- In4GaAsSb4 in No. 160, neutral arsenic self-interstitial, 30-atom cell, from the pure elements: PET-MAD-S 1.6 (machine-learned potential) formation energy 2.1 eV
- Rb2CdZn2S4 in No. 12, neutral cadmium-on-zinc antisite defect, 36-atom cell, from the pure elements: GGA-PBEsol formation energy 0.4 eV